Crystal & Case & Theory & Remark & Result \\
\hline
Si dangling bond (backed by three O) with added H near the interface of SiO2 on Si(001) (model 3) & 3.6 Å into the amorphous SiO2 from interface 2 & r²SCAN & one site in one model; a lower structure may be missing; the same calculation in HSE06 missed its lab check & binding energy (positive if bound) relative to a free H atom (charge 0 before and after) 4.21 eV; binding energy (positive if bound) relative to a free H atom (Fermi level at the VBM of Si) 4.21 eV; binding energy (positive if bound) relative to a free H atom (Fermi level at mid-gap of Si) 4.21 eV; binding energy (positive if bound) relative to a free H atom (Fermi level at the CBM of Si) 4.21 eV \\
Fe_Ga with added H near the a-Al2O3/a-InGaZnO4 interface & 2.3 Å into the amorphous InGaZnO4 from interface 1 & HSE06 & one site in one model; not checked against measurements & binding energy (positive if bound) relative to a free H atom (charge +2 before and after) 5.46 eV; binding energy (positive if bound) relative to a free H atom (charge +1 before and after) 4.82 eV; binding energy (positive if bound) relative to a free H atom (charge 0 before and after) 3.03 eV; binding energy (positive if bound) relative to a free H atom (Fermi level at the VBM of amorphous InGaZnO4) 5.46 eV; binding energy (positive if bound) relative to a free H atom (Fermi level at mid-gap of amorphous InGaZnO4) 4.74 eV; binding energy (positive if bound) relative to a free H atom (Fermi level at the CBM of amorphous InGaZnO4) 3.43 eV \\
N dangling bond (backed by two Al and one Ga) with added H near the interface of SiO2 on the polar faces of Al0.25Ga0.75N & 1.0 Å into the Al0.25Ga0.75N from interface 2, the N face, (000-1), of Al0.25Ga0.75N against SiO2 & HSE06 & one site in one model; a lower structure may be missing; not checked against measurements & binding energy (positive if bound) relative to a free H atom (charge 0 before and after) 4.82 eV; binding energy (positive if bound) relative to a free H atom (Fermi level at the VBM of Al0.25Ga0.75N) 4.82 eV; binding energy (positive if bound) relative to a free H atom (Fermi level at mid-gap of Al0.25Ga0.75N) 4.75 eV; binding energy (positive if bound) relative to a free H atom (Fermi level at the CBM of Al0.25Ga0.75N) 2.89 eV \\
H-decorated O vacancy near the interface of amorphous Al2O3 on amorphous InGa3Zn2O8 & 1.2 Å into the amorphous Al2O3 from interface 1 & HISS & one site in one model; a nearby site is lower; a lower state of another sort isn't counted; includes a wider rearrangement of the stack; a lower structure may be missing; the passivant doesn't stay bonded at the defect; its depth differs with its charge; not checked against measurements & binding energy (positive if bound) relative to a free H atom (Fermi level at the VBM of amorphous InGa3Zn2O8) 6.12 eV; binding energy (positive if bound) relative to a free H atom (Fermi level at mid-gap of amorphous InGa3Zn2O8) 4.22 eV \\
a C dangling bond (backed by three Si, a C adatom over a second-layer C) with added H near the interface of SiO2 on the polar faces of 4H-SiC (model 2) & 0.4 Å into the amorphous SiO2 from interface 1, the Si face, (0001), of 4H-SiC against SiO2 & HISS & one site in one model; a lower structure may be missing; the same calculation in HSE06 missed its lab check & binding energy (positive if bound) relative to a free H atom (charge 0 before and after) 4.71 eV; binding energy (positive if bound) relative to a free H atom (Fermi level at mid-gap of 4H-SiC) 3.67 eV; binding energy (positive if bound) relative to a free H atom (Fermi level at the CBM of 4H-SiC) 4.71 eV \\
V_O–H complex near the a-SiO2/a-InGaZnO4 interface, model 2 & 1.2 Å into the amorphous InGaZnO4 from interface 1 & HSE06 & one site in one model; not checked against measurements & binding energy (positive if bound) relative to a free H atom (charge +1 before and after) 3.33 eV \\
an O vacancy with added H near the interface of amorphous HfO2 on amorphous SiO2 & 0.3 Å into the amorphous HfO2 from interface 1 & r²SCAN & one site in one model; a lower structure may be missing; the passivant doesn't stay bonded at the defect; includes a wider rearrangement of the stack; not checked against measurements & binding energy (positive if bound) relative to a free H atom (charge +2 before and after) -0.39 eV; binding energy (positive if bound) relative to a free H atom (Fermi level at the VBM of amorphous HfO2) 4.29 eV \\
O-centered Hf₂O dangling bond near the monolayer WSe2–amorphous HfO2 interface after H addition & 1.4 Å into the amorphous HfO2 from interface 2 & HSE06+D3(BJ) & one site in one model; a lower structure may be missing; not checked against measurements & binding energy (positive if bound) relative to a free H atom (Fermi level at the VBM of monolayer WSe2) 3.79 eV; binding energy (positive if bound) relative to a free H atom (Fermi level at mid-gap of monolayer WSe2) 2.92 eV; binding energy (positive if bound) relative to a free H atom (Fermi level at the CBM of monolayer WSe2) 2.04 eV \\
an O vacancy with added H near the interface of amorphous Al2O3 on β-Ga2O3(-201) & 1.1 Å into the β-Ga2O3 from interface 1 & HSE06 & one site in one model; not checked against measurements & binding energy (positive if bound) relative to a free H atom (charge +1 before and after) 3.54 eV; binding energy (positive if bound) relative to a free H atom (Fermi level at the CBM of β-Ga2O3) 1.33 eV \\
Hf on Ga's site with added H near the interface of amorphous HfO2 on amorphous InGaZnO4 & 2.9 Å into the amorphous InGaZnO4 from interface 1 & HSE06 & one site in one model; not checked against measurements & binding energy (positive if bound) relative to a free H atom (Fermi level at the VBM of amorphous InGaZnO4) 5.34 eV; binding energy (positive if bound) relative to a free H atom (Fermi level at mid-gap of amorphous InGaZnO4) 4.02 eV; binding energy (positive if bound) relative to a free H atom (Fermi level at the CBM of amorphous InGaZnO4) 2.71 eV \\
Ga vacancy with extra H near the interface of a-HfO2 deposited on a-InGa3Zn2O8 & 3.0 Å into the amorphous InGa3Zn2O8 from interface 1 & r²SCAN & one site in one model; the defect moves or rebonds away from this site; includes a wider rearrangement of the stack; the passivant doesn't stay bonded at the defect; its depth differs with its charge; not checked against measurements & binding energy (positive if bound) relative to a free H atom (charge +1 before and after) 5.32 eV; binding energy (positive if bound) relative to a free H atom (Fermi level at the VBM of amorphous InGa3Zn2O8) 4.94 eV \\
a Ga dangling bond (backed by three As) with added H near the interface of HfO2 on GaAs(110) & 0.9 Å into the GaAs from interface 2, the lower (110) face of GaAs against HfO2 & r²SCAN & one site in one model; a lower structure may be missing; not checked against measurements & binding energy (positive if bound) relative to a free H atom (charge 0 before and after) 3.10 eV; binding energy (positive if bound) relative to a free H atom (Fermi level at the VBM of GaAs) 2.29 eV; binding energy (positive if bound) relative to a free H atom (Fermi level at mid-gap of GaAs) 2.71 eV; binding energy (positive if bound) relative to a free H atom (Fermi level at the CBM of GaAs) 3.10 eV \\
N_O with added H near the a-HfO2/a-InGaZn4O7 interface & 2.7 Å into the amorphous InGaZn4O7 from interface 1 & HISS & one site in one model; includes a wider rearrangement of the stack; the passivant doesn't stay bonded at the defect; its depth differs with its charge; not checked against measurements & binding energy (positive if bound) relative to a free H atom (charge +3 before and after) 3.46 eV; binding energy (positive if bound) relative to a free H atom (charge +2 before and after) 2.61 eV \\
H-decorated O vacancy near the interface of amorphous HfO2 on amorphous In2O3 & 2.4 Å into the amorphous In2O3 from interface 1 & HSE06 & one site in one model; a lower structure may be missing; the passivant doesn't stay bonded at the defect; includes a wider rearrangement of the stack; not checked against measurements & binding energy (positive if bound) relative to a free H atom (Fermi level at the VBM of amorphous In2O3) 5.13 eV; binding energy (positive if bound) relative to a free H atom (Fermi level at mid-gap of amorphous In2O3) 4.11 eV; binding energy (positive if bound) relative to a free H atom (Fermi level at the CBM of amorphous In2O3) 3.09 eV \\
H-decorated O vacancy near the interface of amorphous Al2O3 on amorphous InGaZn4O7 & 0.1 Å into the amorphous Al2O3 from interface 1 & HISS & one site in one model; a nearby site is lower; a lower state of another sort isn't counted; a lower structure may be missing; the passivant doesn't stay bonded at the defect; includes a wider rearrangement of the stack; not checked against measurements & binding energy (positive if bound) relative to a free H atom (Fermi level at the VBM of amorphous InGaZn4O7) 4.99 eV; binding energy (positive if bound) relative to a free H atom (Fermi level at mid-gap of amorphous InGaZn4O7) 3.29 eV \\
O dangling bond (backed by one Ge) with added H near the interface of GeO2 on Ge(001) (model 2) & 4.3 Å into the amorphous GeO2 from interface 2 & HSE06 & one site in one model; a lower structure may be missing; includes a wider rearrangement of the stack; not checked against measurements & binding energy (positive if bound) relative to a free H atom (charge 0 before and after) 5.40 eV; binding energy (positive if bound) relative to a free H atom (Fermi level at the VBM of Ge) 4.37 eV; binding energy (positive if bound) relative to a free H atom (Fermi level at mid-gap of Ge) 4.04 eV; binding energy (positive if bound) relative to a free H atom (Fermi level at the CBM of Ge) 3.71 eV \\
near-interface O vacancy with incorporated H in the HfO2/Si(001) stack & 0.3 Å into the amorphous HfO2 from interface 1, the upper (001) face of Si against HfO2 & HISS & one site in one model; the passivant doesn't stay bonded at the defect; its depth differs with its charge; not checked against measurements & binding energy (positive if bound) relative to a free H atom (charge +1 before and after) 3.70 eV \\
O-centered Al₂O dangling bond near the monolayer MoS2–amorphous Al2O3 interface after H addition & 2.1 Å into the amorphous Al2O3 from interface 2 & HISS & one site in one model; a lower structure may be missing; not checked against measurements & binding energy (positive if bound) relative to a free H atom (charge 0 before and after) 5.45 eV; binding energy (positive if bound) relative to a free H atom (Fermi level at the VBM of monolayer MoS2) 5.45 eV; binding energy (positive if bound) relative to a free H atom (Fermi level at mid-gap of monolayer MoS2) 4.80 eV; binding energy (positive if bound) relative to a free H atom (Fermi level at the CBM of monolayer MoS2) 3.73 eV \\
N dangling bond (backed by three Si) with added H near the interface of Si3N4 on Si(111) & 5.1 Å into the amorphous Si3N4 from interface 1 & HSE06 & one site in one model; a lower structure may be missing; not checked against measurements & binding energy (positive if bound) relative to a free H atom (Fermi level at the VBM of Si) 3.46 eV; binding energy (positive if bound) relative to a free H atom (Fermi level at mid-gap of Si) 2.90 eV; binding energy (positive if bound) relative to a free H atom (Fermi level at the CBM of Si) 2.34 eV \\
an O vacancy with added H near the interface of SiO2 on the polar faces of GaN & 0.7 Å into the amorphous SiO2 from interface 1, the Ga face, (0001), of GaN against SiO2 & HSE06 & one site in one model; includes a wider rearrangement of the stack; not checked against measurements & binding energy (positive if bound) relative to a free H atom (charge -1 before and after) 3.35 eV; binding energy (positive if bound) relative to a free H atom (Fermi level at the CBM of GaN) 3.21 eV \\
a Si dangling bond (backed by three N) with added H near the interface of SiO2 on Si3N4 & 2.0 Å into the amorphous Si3N4 from interface 1 & HISS & one site in one model; a lower structure may be missing; not checked against measurements & binding energy (positive if bound) relative to a free H atom (charge 0 before and after) 4.18 eV; binding energy (positive if bound) relative to a free H atom (Fermi level at the VBM of amorphous Si3N4) 2.66 eV; binding energy (positive if bound) relative to a free H atom (Fermi level at mid-gap of amorphous Si3N4) 4.18 eV; binding energy (positive if bound) relative to a free H atom (Fermi level at the CBM of amorphous Si3N4) 2.32 eV \\
Si dangling bond (backed by three Si) with added H near the interface of HfO2/SiO2 on Si(001) (model 2) & 0.8 Å into the Si from interface 1, the upper (001) face of Si against SiO2 & HISS & one site in one model; a lower structure may be missing; the same calculation in HSE06 missed its lab check & binding energy (positive if bound) relative to a free H atom (charge 0 before and after) 3.51 eV; binding energy (positive if bound) relative to a free H atom (Fermi level at the VBM of Si) 3.36 eV; binding energy (positive if bound) relative to a free H atom (Fermi level at mid-gap of Si) 3.51 eV; binding energy (positive if bound) relative to a free H atom (Fermi level at the CBM of Si) 3.26 eV \\
Cl on S's site with added H near the interface of amorphous HfO2 on monolayer MoS2 & 1.3 Å into the monolayer MoS2 from interface 1 & HSE06+D3(BJ) & one site in one model; includes a wider rearrangement of the stack; not checked against measurements & binding energy (positive if bound) relative to a free H atom (charge 0 before and after) 2.98 eV; binding energy (positive if bound) relative to a free H atom (charge -1 before and after) 2.67 eV \\
N-for-O substitution with H introduced near the bixbyite In2O3(001)/amorphous Al2O3 heterointerface & 0.1 Å into the bixbyite In2O3 from interface 1 & r²SCAN & one site in one model; not checked against measurements & binding energy (positive if bound) relative to a free H atom (charge 0 before and after) 4.74 eV; binding energy (positive if bound) relative to a free H atom (Fermi level at mid-gap of bixbyite In2O3) 4.74 eV; binding energy (positive if bound) relative to a free H atom (Fermi level at the CBM of bixbyite In2O3) 4.30 eV \\
Ga dangling bond (backed by two As and one O) with added H near the interface of Al2O3 on cation-terminated In0.5Ga0.5As(001) & 0.4 Å into the In0.5Ga0.5As from interface 1, the upper cation-terminated (001) face of In0.5Ga0.5As against Al2O3 & HISS & one site in one model; a lower structure may be missing; not checked against measurements & binding energy (positive if bound) relative to a free H atom (charge 0 before and after) 3.17 eV; binding energy (positive if bound) relative to a free H atom (Fermi level at the VBM of In0.5Ga0.5As) 2.16 eV; binding energy (positive if bound) relative to a free H atom (Fermi level at mid-gap of In0.5Ga0.5As) 2.58 eV; binding energy (positive if bound) relative to a free H atom (Fermi level at the CBM of In0.5Ga0.5As) 3.00 eV \\
H-decorated O vacancy near the interface of amorphous HfO2 on amorphous In3GaZn2O8 & 0.8 Å into the amorphous HfO2 from interface 1 & r²SCAN & one site in one model; the defect moves or rebonds away from this site; a lower structure may be missing; the passivant doesn't stay bonded at the defect; not checked against measurements & binding energy (positive if bound) relative to a free H atom (Fermi level at the VBM of amorphous In3GaZn2O8) 3.62 eV; binding energy (positive if bound) relative to a free H atom (Fermi level at mid-gap of amorphous In3GaZn2O8) 3.03 eV; binding energy (positive if bound) relative to a free H atom (Fermi level at the CBM of amorphous In3GaZn2O8) 2.44 eV \\
Ge_3≡Ge• + H near the Al2O3/Ge(001) interface & 0.5 Å into the Ge from interface 2, the lower (001) face of Ge against Al2O3 & HISS & one site in one model; a lower structure may be missing; not checked against measurements & binding energy (positive if bound) relative to a free H atom (charge 0 before and after) 3.10 eV; binding energy (positive if bound) relative to a free H atom (Fermi level at the VBM of Ge) 3.10 eV; binding energy (positive if bound) relative to a free H atom (Fermi level at mid-gap of Ge) 3.00 eV; binding energy (positive if bound) relative to a free H atom (Fermi level at the CBM of Ge) 2.53 eV \\
Ga dangling bond (backed by three N) with added H near the interface of Al2O3 on Al0.25Ga0.75N(0001) & 0.8 Å into the Al0.25Ga0.75N from interface 1, the Ga face, (0001), of Al0.25Ga0.75N against Al2O3 & HSE06 & one site in one model; a lower structure may be missing; the passivant doesn't stay bonded at the defect; the defect moves or rebonds away from this site; not checked against measurements & binding energy (positive if bound) relative to a free H atom (charge +1 before and after) 0.98 eV; binding energy (positive if bound) relative to a free H atom (Fermi level at the VBM of Al0.25Ga0.75N) 3.26 eV \\
an O vacancy with added H near the interface of amorphous Al2O3 on amorphous In3GaZn2O8 & 0.6 Å into the amorphous In3GaZn2O8 from interface 2 & r²SCAN & one site in one model; not checked against measurements & binding energy (positive if bound) relative to a free H atom (charge +1 before and after) 3.54 eV \\
an O vacancy with added H near the interface of Al2O3 on Si(001) & 0.2 Å into the amorphous Al2O3 from interface 1, the upper (001) face of Si against Al2O3 & HSE06 & one site in one model; its depth differs with its charge; not checked against measurements & binding energy (positive if bound) relative to a free H atom (Fermi level at the CBM of Si) 1.77 eV \\